Relaxed structures from a DFT study of these cases:
- C on O's site with added H near the interface of amorphous HfO2 on amorphous InGaZn4O7
- C on O's site near the interface of amorphous HfO2 on amorphous InGaZn4O7

They can include metastable forms and reference structures, such as a clean host or a free molecule. Learned potentials proposed many of the starting structures, and made any amorphous part.

A periodic cell (CGa11HHf40In11O156Zn44, charge +2, net moment 1 μB), relaxed in r2SCAN:
264
Lattice="11 0 0 0 11 0 0 0 26.5684" pbc="T T T"
O 4.427 8.61 0.116
O 10.961 7.123 0.559
O 2.968 6.479 0.654
In 1.488 2.537 0.844
O 6.792 8.974 0.909
O 9.727 9.501 0.89
Zn 0.145 10.809 1.038
Zn 7.34 7.113 1.101
O 6.166 5.548 1.29
O 1.896 10 1.335
Zn 2.865 8.383 1.385
Zn 5.888 1.809 1.466
O 1.3 4.492 1.49
O 5.182 10.988 1.505
In 7.994 10.525 1.579
O 10.878 1.577 2.024
Zn 4.419 6.002 1.957
Zn 3.329 0.076 2.12
Zn 10.171 7.939 2.181
O 7.807 1.46 2.279
O 2.635 1.875 2.482
Zn 5.537 9.172 2.466
O 8.941 4.136 2.609
Zn 6.973 4.371 2.612
Ga 9.313 2.367 2.741
O 5.442 3.233 2.684
O 8.424 7.255 2.781
O 4.247 7.821 2.841
Zn 1.453 5.172 3.247
O 3.436 5.443 3.607
O 7.034 9.966 3.581
Zn 0.984 1.851 3.72
O 0.109 6.528 3.655
In 3.718 3.223 3.767
O 10.234 9.185 3.936
O 3.961 10.564 3.981
In 9.085 5.695 4.079
Zn 5.748 0.192 4.412
Zn 8.203 8.678 4.408
O 9.934 1.893 4.499
O 1.707 3.53 4.475
Ga 3.572 7.124 4.497
O 2.152 8.405 4.54
O 7.141 4.865 4.552
Zn 10.101 10.961 4.717
Ga 0.383 7.962 4.794
O 1.258 0.33 5.104
O 4.986 2.018 5.065
Ga 2.715 10.066 5.17
Zn 6.362 3.318 5.277
O 8.221 7.203 5.668
O 4.899 7.317 5.799
O 10.014 4.957 5.861
Zn 6.524 6.17 5.904
Zn 1.027 4.665 5.979
Zn 9.512 3.064 6.079
O 8.856 10.442 6.115
O 2.235 6.156 6.242
O 5.951 10.808 6.42
O 5.297 4.569 6.645
O 0.018 7.961 6.593
Ga 1.166 1.349 6.668
O 7.696 2.428 6.7
Zn 4.646 1.28 6.81
Ga 7.617 0.511 6.933
Zn 5.269 8.959 6.878
O 3.264 9.535 6.889
O 0.392 2.972 6.961
Zn 3.934 5.806 7.124
In 9.412 6.557 7.312
Zn 10.101 9.574 7.366
O 2.833 1.158 7.461
Zn 1.869 7.651 7.592
O 0.11 0.256 7.725
O 7.594 5.472 8.021
In 6.399 3.741 8.201
O 5.237 2.058 8.546
O 6.24 8.315 8.455
Ga 2.674 10.448 8.501
O 10.614 5.559 8.722
O 3.508 6.886 8.72
O 7.646 0.28 8.761
Zn 0.461 3.823 8.767
O 9.329 8.396 8.763
O 1.478 9.074 8.912
Zn 3.256 2.36 9.237
O 2.338 4.031 9.174
Ga 0.252 0.885 9.451
In 6.764 6.469 9.649
O 4.216 10.269 9.644
Zn 4.552 8.308 9.702
Zn 5.76 0.624 9.765
O 10.368 2.465 9.803
O 2.019 0.775 9.873
In 7.656 9.362 9.868
O 5.391 4.836 9.986
Zn 8.565 1.331 10.172
In 3.236 5.521 10.333
In 10.882 8.929 10.309
O 10.081 10.88 10.407
Ga 10.301 5.932 10.466
O 8.469 6.103 10.918
O 7.393 2.995 10.979
O 0.574 7.113 11.026
O 6.277 8.019 10.982
O 4.056 2.072 11.056
O 7.001 0.108 11.21
Zn 5.433 3.417 11.388
O 3.748 7.319 11.489
O 8.974 8.87 11.527
In 3.332 10.973 11.555
H 7.561 2.341 11.693
O 10.567 4.544 11.694
Zn 10.738 2.594 11.776
Zn 8.552 4.425 11.873
O 1.549 9.87 11.976
Zn 2.053 8.016 12.103
O 2.569 4.69 12.204
Zn 9.312 10.645 12.283
Zn 2.729 2.658 12.444
O 9.136 1.605 12.452
Zn 8.181 7.46 12.594
Ga 5.159 7.943 12.594
O 4.774 9.759 12.613
O 1.003 1.873 12.996
Zn 0.769 5.381 13.044
Zn 6.403 10.801 13.082
O 5.24 3.741 13.317
O 6.425 6.829 13.408
O 3.771 0.932 13.458
O 8.281 4.094 13.715
O 1.475 7.112 13.705
Zn 1.047 10.83 13.711
Zn 3.552 4.876 13.882
O 9.446 6.702 13.91
O 10.164 9.923 13.917
Ga 8.538 2.284 14.121
Zn 6.504 4.948 14.075
O 7.228 9.321 14.183
Zn 10.786 8.035 14.262
O 2.863 3.101 14.494
C 6.983 1.192 14.641
O 0.009 4.416 14.622
O 4.5 8.109 14.643
Zn 4.047 10.21 14.568
Hf 4.681 2.171 14.811
O 2.199 9.634 14.865
Hf 0.932 2.634 15.064
Hf 9.309 5.273 15.366
Hf 2.563 7.666 15.425
Hf 8.755 10.072 15.374
O 9.808 1.941 15.453
O 3.088 5.708 15.529
Hf 6.461 7.75 15.515
O 1.139 0.749 15.554
O 7.252 5.858 15.655
O 7.337 0.656 15.921
O 4.623 0.616 16.104
O 5.036 3.73 16.123
O 0.625 7.849 16.117
O 8.471 8.252 16.16
O 8.209 3.789 16.337
O 10.256 9.951 16.637
O 1.731 3.292 16.84
O 5.902 9.123 16.938
Hf 1.365 10.271 16.898
O 5.362 6.58 17.022
Hf 3.338 4.585 17.223
O 9.83 5.968 17.202
O 2.903 8.753 17.186
Hf 8.852 2.127 17.371
Hf 6.614 4.73 17.435
Hf 10.179 7.957 17.527
Hf 5.811 0.053 17.639
O 2.058 0.678 18.099
O 10.35 0.967 18.246
O 10.216 3.451 18.231
Hf 4.456 7.896 18.206
O 7.295 2.961 18.419
O 2.985 6.238 18.36
O 7.73 0.391 18.45
Hf 0.97 2.254 18.555
O 4.893 4.282 18.557
O 0.37 9.376 18.664
O 7.666 5.873 18.791
O 8.772 8.668 18.889
O 4.751 9.895 18.927
O 5.179 1.488 19.201
O 2.348 3.816 19.208
Hf 9.545 5.133 19.254
O 0.288 6.846 19.308
Hf 9.449 10.576 19.494
O 5.629 7.453 19.834
Hf 4.194 3.249 20.138
Hf 1.837 5.672 20.133
Hf 7.199 2.063 20.317
Hf 7.676 7.695 20.28
Hf 1.106 8.783 20.415
O 0.674 2.003 20.55
O 8.615 3.728 20.5
Hf 4.383 10.969 20.547
O 8.989 1.174 20.648
O 2.766 7.563 20.649
O 2.425 10.314 20.588
O 10.964 4.676 20.755
O 9.013 6.441 20.958
O 10.894 10.36 21.038
O 5.902 3.42 21.144
O 3.38 1.656 21.194
O 3.572 4.974 21.218
O 8.377 9.546 21.226
O 6.259 0.464 21.306
Hf 10.024 2.74 21.569
Hf 4.719 7.388 21.689
Hf 1.61 0.72 21.879
O 4.736 9.462 21.887
O 6.743 7.999 22.148
O 10.989 7.981 22.064
O 1.422 5.926 22.334
Hf 10.222 5.898 22.511
O 7.863 2.494 22.645
O 5.789 5.888 22.624
Hf 6.643 10.042 22.685
O 10.833 1.147 22.932
O 1.748 3.215 22.938
Hf 9.939 9.856 22.854
Hf 6.589 4.075 22.992
O 1.612 9.728 23.027
O 10.317 3.929 23.208
Hf 2.954 4.646 23.172
O 3.597 7.301 23.374
O 8.3 5.475 23.463
Hf 1.565 7.702 23.478
O 8.324 10.876 23.532
O 4.652 3.494 23.644
O 2.369 0.983 23.815
O 8.879 8.249 23.759
Hf 7.135 7.088 24.091
O 5.757 0.607 24.186
Hf 0.55 2.458 24.493
O 10.975 6.72 24.486
O 6.096 8.896 24.485
Hf 7.783 1.486 24.642
O 10.783 9.694 24.769
Hf 4.088 1.889 24.861
Zn 9.165 4.125 24.926
O 2.465 5.686 24.86
O 7.206 3.555 24.969
O 9.565 2.089 25.109
Hf 1.861 10.427 25.06
O 5.623 6.103 25.232
O 2.16 8.4 25.298
Hf 3.937 7.148 25.47
O 2.424 2.931 25.573
O 0.011 4.101 25.747
Hf 9.865 8.106 25.653
O 3.707 0.03 25.755
O 8.195 7.02 25.909
Hf 5.592 10.179 26.04
O 0.832 0.908 26.057
Zn 5.917 4.394 26.239
O 7.317 0.361 26.287
O 5.121 2.604 26.404
Hf 1.104 5.651 26.416

A periodic cell (CGa11HHf40In11O156Zn44, charge +3), relaxed in r2SCAN:
264
Lattice="11 0 0 0 11 0 0 0 26.5684" pbc="T T T"
O 4.408 8.624 0.1
O 2.96 6.477 0.637
O 10.947 7.131 0.562
In 1.487 2.547 0.832
O 6.781 8.991 0.906
O 9.716 9.512 0.885
Zn 0.144 10.814 1.031
Zn 7.319 7.126 1.108
O 6.167 5.556 1.302
Zn 5.887 1.826 1.445
Zn 2.86 8.386 1.382
O 1.877 9.995 1.377
O 5.18 0.003 1.508
O 1.309 4.5 1.483
In 7.987 10.541 1.571
Zn 4.403 5.983 1.939
O 10.853 1.598 1.994
Zn 3.327 0.076 2.107
Zn 10.156 7.934 2.184
O 7.781 1.47 2.281
O 2.622 1.867 2.463
Zn 5.541 9.189 2.48
O 5.381 3.262 2.618
Ga 9.289 2.377 2.735
O 8.883 4.139 2.663
Zn 6.916 4.381 2.677
O 8.407 7.259 2.785
O 4.266 7.816 2.799
Zn 1.458 5.179 3.241
O 3.436 5.449 3.627
O 7.047 9.98 3.589
Zn 0.968 1.838 3.682
In 3.703 3.218 3.747
O 0.083 6.481 3.675
O 10.254 9.149 3.923
O 3.984 10.54 3.962
In 9.027 5.7 4.115
Zn 5.756 0.227 4.392
Zn 8.171 8.638 4.385
O 9.93 1.863 4.476
O 1.693 3.51 4.455
Ga 3.694 7.125 4.479
O 7.064 4.891 4.62
O 2.19 8.312 4.556
Zn 10.111 10.93 4.658
Ga 0.401 7.925 4.779
O 1.267 0.293 5.045
O 4.99 2.04 5.05
Ga 2.718 10.015 5.117
Zn 6.314 3.365 5.403
O 8.234 7.199 5.677
O 5.018 7.387 5.719
Zn 0.964 4.629 5.931
O 9.978 4.92 5.875
Zn 9.514 3.022 6.052
Zn 6.495 6.144 6.083
O 8.923 10.463 6.124
O 2.232 5.981 6.428
O 5.971 10.839 6.417
Ga 1.193 1.328 6.593
O 0.059 7.913 6.582
O 7.719 2.415 6.725
Zn 4.666 1.329 6.807
Zn 5.315 8.98 6.768
O 3.257 9.508 6.84
Ga 7.657 0.5 6.918
O 0.374 2.907 6.937
O 5.349 4.481 6.89
In 9.422 6.541 7.308
Zn 10.148 9.527 7.308
O 2.846 1.157 7.407
Zn 3.679 5.223 7.438
Zn 1.886 7.517 7.624
O 0.322 0.105 7.714
O 7.591 5.544 8.041
In 6.658 3.619 8.342
O 6.317 8.322 8.408
Ga 2.554 10.409 8.364
O 5.2 2.046 8.605
O 7.674 0.257 8.735
Zn 0.618 3.862 8.694
O 10.7 5.58 8.711
O 9.386 8.372 8.741
O 3.541 6.813 8.842
O 2.578 4.064 8.941
O 1.553 8.936 8.968
Zn 3.259 2.276 9.213
Ga 0.201 0.883 9.392
Zn 4.568 8.328 9.447
Zn 5.75 0.45 9.533
O 4.156 10.225 9.507
In 6.653 6.449 9.682
O 2 0.732 9.816
O 10.623 2.545 9.759
In 7.705 9.321 9.77
O 5.33 4.85 10.204
O 7.406 3.074 10.339
In 10.889 8.902 10.273
O 10.049 10.849 10.34
Zn 8.328 1.311 10.395
In 3.283 5.478 10.427
Ga 10.22 5.904 10.419
O 8.386 6.119 10.902
O 5.894 8.007 10.953
Zn 5.501 3.147 11.128
O 6.875 10.945 11.071
O 4.013 1.875 11.217
O 0.39 7.101 11.188
In 3.217 10.813 11.348
O 8.869 8.864 11.514
Zn 8.404 4.228 11.58
O 10.422 4.509 11.638
Zn 10.771 2.586 11.715
O 2.382 4.508 12.042
O 1.463 9.796 11.951
O 3.558 6.893 12.121
H 6.804 1.97 12.239
Zn 1.921 7.962 12.22
O 9.143 1.568 12.322
Zn 2.64 2.644 12.345
Zn 9.404 10.607 12.251
Zn 8.233 7.381 12.574
Ga 5.019 7.895 12.669
O 4.46 9.796 12.741
Zn 6.352 10.431 12.813
O 0.981 1.748 12.952
Zn 0.119 5.596 13.1
C 6.577 2.15 13.3
O 5.705 3.347 13.364
O 6.458 6.897 13.408
O 8.372 4.239 13.532
Zn 2.886 5.483 13.57
Zn 0.993 10.754 13.729
O 5.773 1.122 13.753
O 1.383 7.027 13.836
Zn 6.585 5.013 13.946
O 9.535 6.694 13.918
O 10.132 9.933 13.924
Ga 8.463 2.386 13.963
O 7.142 9.428 14.238
O 2.908 2.737 14.313
Zn 10.744 8.119 14.438
O 10.97 4.351 14.661
O 4.494 8.07 14.704
Zn 4.121 10.049 14.837
O 2.199 9.584 14.86
Hf 4.621 2.267 15.042
Hf 0.897 2.562 14.991
O 9.693 1.859 15.253
Hf 9.269 5.22 15.404
O 3.029 5.652 15.442
Hf 8.697 10.164 15.422
Hf 6.475 7.757 15.541
O 1.057 0.7 15.55
O 7.241 5.856 15.637
Hf 2.535 7.637 15.592
O 4.571 0.554 16.085
O 8.438 8.285 16.148
O 8.127 3.732 16.222
O 5.031 3.797 16.153
O 0.632 7.888 16.225
O 7.531 0.59 16.304
O 1.811 3.23 16.712
O 10.23 9.944 16.655
O 5.873 9.141 16.949
Hf 1.315 10.27 16.945
O 5.359 6.616 17.024
Hf 3.29 4.644 17.222
O 9.779 6.008 17.163
O 2.937 8.86 17.214
Hf 8.736 2.071 17.288
Hf 6.602 4.765 17.454
Hf 10.11 7.987 17.583
Hf 5.892 0.083 17.677
O 1.962 0.712 18.094
O 10.224 3.514 18.083
O 2.906 6.341 18.221
Hf 4.492 7.959 18.232
O 10.229 1.016 18.253
O 7.272 2.973 18.382
Hf 0.902 2.317 18.516
O 4.859 4.362 18.541
O 0.34 9.389 18.709
O 7.611 0.433 18.822
O 7.673 5.876 18.769
O 8.714 8.72 18.906
O 4.831 9.909 18.978
O 2.306 3.885 19.115
O 5.11 1.519 19.153
Hf 9.559 5.129 19.224
O 0.211 6.821 19.26
Hf 9.41 10.623 19.583
O 5.63 7.44 19.843
Hf 4.191 3.276 20.113
Hf 1.785 5.703 20.119
Hf 7.232 2.057 20.342
Hf 7.664 7.723 20.321
O 8.656 3.697 20.436
O 0.659 2.036 20.509
Hf 1.118 8.849 20.458
Hf 4.381 0.023 20.553
O 2.758 7.58 20.597
O 2.424 10.369 20.581
O 10.968 4.69 20.736
O 9.012 1.178 20.796
O 8.988 6.441 20.952
O 5.894 3.459 21.101
O 10.898 10.405 21.075
O 3.363 1.715 21.181
O 3.502 4.96 21.194
O 8.372 9.561 21.261
O 6.21 0.536 21.365
Hf 10.047 2.779 21.586
Hf 4.696 7.431 21.698
Hf 1.602 0.78 21.88
O 4.718 9.498 21.885
O 10.971 8.008 22.061
O 6.718 8.034 22.163
O 1.395 5.954 22.315
Hf 10.182 5.943 22.527
O 7.825 2.551 22.643
O 5.744 5.919 22.606
Hf 6.606 10.082 22.717
O 10.833 1.18 22.949
O 1.681 3.2 22.902
Hf 9.914 9.894 22.876
Hf 6.537 4.107 22.985
O 1.621 9.732 23.008
Hf 2.892 4.635 23.149
O 10.286 3.984 23.217
O 3.571 7.346 23.368
O 8.26 5.513 23.45
Hf 1.537 7.715 23.492
O 8.3 10.915 23.545
O 4.607 3.508 23.617
O 2.391 0.991 23.797
O 8.863 8.277 23.771
Hf 7.115 7.116 24.107
O 5.733 0.622 24.195
Hf 0.516 2.479 24.512
O 10.941 6.736 24.486
O 6.078 8.926 24.49
Hf 7.751 1.527 24.649
O 2.426 5.712 24.826
O 10.782 9.708 24.765
Hf 4.076 1.905 24.856
Zn 9.132 4.161 24.928
O 7.181 3.594 24.964
Hf 1.859 10.443 25.037
O 9.538 2.116 25.111
O 5.606 6.121 25.228
O 2.135 8.418 25.307
O 2.399 2.963 25.546
Hf 3.917 7.161 25.46
Hf 9.847 8.128 25.666
O 3.683 0.056 25.776
O 10.98 4.123 25.754
O 8.181 7.037 25.914
O 0.827 0.92 26.043
Hf 5.571 10.2 26.055
O 7.298 0.393 26.289
Zn 5.913 4.416 26.259
O 5.113 2.623 26.385
Hf 1.09 5.663 26.413

A periodic cell (CGa11HHf40In11O156Zn44, charge +4, net moment 1 μB), relaxed in r2SCAN:
264
Lattice="11 0 0 0 11 0 0 0 26.5684" pbc="T T T"
O 4.376 8.583 0.123
O 0.014 7.112 0.52
O 2.959 6.454 0.634
O 9.726 9.45 0.807
In 1.413 2.517 0.858
O 6.78 8.877 0.896
Zn 7.364 7.03 1.082
O 1.914 9.989 1.101
Zn 0.06 10.794 1.128
Zn 5.956 1.753 1.343
O 6.186 5.484 1.272
Zn 2.879 8.333 1.423
O 1.309 4.472 1.475
O 5.258 10.929 1.493
In 7.974 10.443 1.557
Zn 4.443 5.977 1.932
Zn 3.393 0.085 2.013
O 10.859 1.522 2.074
Zn 10.192 7.863 2.131
O 7.821 1.385 2.267
O 2.608 1.804 2.444
O 5.396 3.162 2.506
Zn 5.54 9.106 2.5
O 8.924 4.08 2.622
Zn 6.93 4.292 2.642
Ga 9.291 2.317 2.789
O 8.46 7.215 2.757
O 4.203 7.785 2.843
Zn 1.524 5.18 3.206
O 3.502 5.397 3.602
O 0.16 6.523 3.605
O 7.07 9.91 3.557
Zn 1.003 1.806 3.741
In 3.75 3.163 3.687
O 10.299 9.204 3.855
O 4.024 10.568 3.867
In 9.085 5.651 4.064
Zn 5.82 0.234 4.333
O 1.743 3.498 4.403
Zn 8.228 8.618 4.375
O 9.959 1.861 4.534
O 7.128 4.806 4.554
Ga 3.632 7.055 4.568
Ga 0.431 7.976 4.713
O 2.227 8.396 4.667
Zn 10.118 10.933 4.72
O 4.999 2.037 5.05
Ga 2.817 10.102 5.111
O 1.339 0.347 5.173
Zn 6.362 3.326 5.468
O 8.268 7.16 5.64
O 5.06 7.424 5.678
O 10.092 4.96 5.829
Zn 1.091 4.64 5.862
Zn 6.535 6.162 5.899
Zn 9.609 3.072 6.098
O 2.415 6.036 6.196
O 8.967 10.375 6.172
O 6.145 10.869 6.333
O 0.054 7.884 6.503
Zn 4.623 1.146 6.74
Ga 1.188 1.397 6.717
Zn 5.495 9.008 6.7
O 7.846 2.433 6.751
O 5.55 4.611 6.848
O 3.622 9.927 6.782
Ga 7.775 0.532 6.948
O 0.479 3.056 6.977
Zn 3.873 5.359 7.349
In 9.524 6.54 7.264
Zn 10.355 9.558 7.317
Zn 1.886 7.365 7.549
O 2.802 1.263 7.637
O 0.023 0.394 7.756
O 7.866 5.534 8.128
O 5.315 2.103 8.372
In 6.771 3.682 8.366
O 6.452 8.364 8.377
Ga 2.744 10.435 8.411
O 1.596 8.967 8.542
Zn 0.729 4.101 8.702
O 3.657 6.881 8.662
O 7.663 0.295 8.809
O 2.691 4.295 8.806
O 10.899 5.859 8.802
O 9.667 8.486 8.859
Zn 3.474 2.565 9.032
Zn 5.723 0.513 9.395
Zn 4.652 8.346 9.406
Ga 0.188 1.066 9.467
In 6.789 6.427 9.635
In 7.935 9.347 9.561
O 4.234 10.243 9.611
O 1.744 0.159 9.933
O 0.059 2.772 9.92
O 5.482 4.773 10.037
In 0.356 9.343 10.184
O 7.682 3.33 10.314
In 3.508 5.543 10.34
O 9.987 0.027 10.446
Zn 8.248 1.488 10.519
Ga 10.267 6.3 10.469
O 3.779 2.023 10.87
O 5.95 7.839 10.887
O 8.44 6.462 11.028
Zn 5.727 2.874 11.142
O 6.418 0.98 11.151
O 0.1 7.683 11.351
O 3.316 7.304 11.542
In 3.316 10.996 11.525
Zn 8.425 4.524 11.703
O 10.495 4.897 11.714
O 8.076 9.498 11.651
Zn 10.739 2.952 11.807
O 3.171 4.57 12.191
Zn 2.656 2.719 12.279
O 1.574 10 12.3
Zn 6.439 10.422 12.273
Zn 9.4 10.905 12.319
O 9.136 1.909 12.419
Ga 4.889 7.809 12.364
Zn 1.772 8.097 12.389
Zn 8.375 7.763 12.632
H 4.54 3.998 12.708
O 4.704 9.639 12.657
O 5.34 3.465 13.043
O 1.012 2.285 13.068
Zn 0.101 5.799 13.325
O 3.714 0.982 13.451
O 8.121 4.377 13.646
Zn 3.219 5.759 13.661
O 5.227 6.575 13.719
O 1.583 6.939 13.876
Zn 0.853 10.762 13.93
O 6.995 0.207 14.014
O 9.529 6.903 14.016
O 9.825 10.143 13.983
Ga 8.53 2.599 14.092
Zn 6.285 4.891 14.23
O 7.271 8.486 14.193
Zn 4.063 10.343 14.536
C 7.087 1.347 14.724
O 10.75 4.475 14.734
Hf 4.631 2.27 14.761
Zn 10.605 8.348 14.774
Hf 0.804 2.728 15.068
O 2.912 3.16 15.067
O 4.004 8.558 15.218
O 1.272 9.312 15.297
Hf 8.171 9.875 15.289
O 9.787 2.11 15.433
O 1.115 0.796 15.535
Hf 5.83 7.695 15.529
Hf 9.192 5.452 15.568
O 3.155 5.81 15.576
O 5.298 3.938 15.83
O 7.157 6.088 15.75
Hf 2.191 7.572 15.904
O 4.721 0.694 16.038
O 7.432 0.942 16.043
O 8.128 3.846 16.329
O 0.298 7.006 16.315
O 9.552 9.016 16.415
O 6.548 9.4 16.505
O 1.319 3.495 16.917
Hf 3.164 4.41 16.961
Hf 1.146 10.512 17.145
Hf 8.829 2.117 17.332
O 5.192 6.796 17.253
Hf 6.479 4.808 17.43
Hf 5.895 0.092 17.556
O 9.412 5.849 17.589
O 2.454 8.791 17.583
O 10.455 0.775 17.894
Hf 10.244 7.665 17.903
O 2.178 0.891 18.02
O 2.715 6.092 18.156
O 4.731 4.088 18.293
O 7.759 0.523 18.492
O 10.058 3.256 18.492
Hf 0.902 2.312 18.574
O 7.485 3.237 18.626
Hf 3.991 7.751 18.572
O 4.817 9.784 18.638
O 0.096 9.457 18.701
O 8.595 8.59 18.815
O 7.261 5.86 19
O 5.227 1.436 19.111
O 2.291 3.724 19.21
Hf 8.949 4.762 19.423
O 0.464 7.037 19.462
Hf 9.365 10.471 19.53
O 5.519 7.52 19.897
Hf 4.144 3.149 20.039
Hf 1.774 5.552 20.101
Hf 7.563 7.653 20.254
O 2.425 10.311 20.251
Hf 7.155 1.959 20.433
O 2.912 7.494 20.414
Hf 4.383 10.852 20.352
O 0.789 1.908 20.545
Hf 1.119 8.774 20.477
O 9.063 1.241 20.582
O 10.853 4.607 20.647
O 8.985 6.385 20.795
O 5.829 3.429 21.008
O 10.871 10.357 21.023
O 6.278 0.253 21.131
O 8.414 3.705 21.079
O 3.519 4.887 21.112
O 3.461 1.508 21.165
O 8.439 9.505 21.151
Hf 10.205 2.648 21.563
Hf 4.714 7.421 21.763
Hf 1.69 0.535 21.868
O 4.631 9.487 21.864
O 10.819 7.917 22.076
O 1.39 5.932 22.234
O 6.726 8.035 22.158
Hf 10.195 5.837 22.386
O 1.759 9.447 22.475
O 5.757 5.872 22.614
O 7.368 2.148 22.671
Hf 6.718 4.073 22.822
Hf 9.851 9.806 22.811
Hf 6.509 10.064 22.76
O 10.895 1.122 22.866
O 1.87 3.153 23.027
Hf 3.045 4.664 23.124
O 10.355 3.865 23.188
O 8.317 5.531 23.306
O 3.477 7.146 23.319
Hf 1.45 7.716 23.463
O 8.269 10.836 23.517
O 4.701 3.49 23.591
O 8.794 8.309 23.838
O 2.301 0.707 23.868
Hf 7.129 7.043 24.103
O 5.675 0.417 24.158
Hf 0.584 2.345 24.488
O 10.936 6.624 24.48
O 5.938 8.762 24.472
O 0.015 9.495 24.547
Hf 7.687 1.485 24.638
Hf 4.082 1.878 24.772
O 7.335 3.645 24.841
Zn 9.254 4.067 24.923
O 2.508 5.559 24.885
O 9.532 2.003 24.969
O 5.625 6.081 25.239
O 2.228 8.386 25.214
Hf 3.93 7.11 25.439
Hf 1.945 10.384 25.44
O 2.467 2.75 25.625
Hf 9.873 8.055 25.615
O 0.061 3.968 25.767
O 3.759 0.102 25.887
O 8.242 6.908 25.89
O 0.72 0.868 26.107
Hf 5.584 10.102 26.052
O 5.355 2.501 26.178
Zn 5.998 4.371 26.165
O 7.31 0.273 26.253
Hf 1.119 5.6 26.384
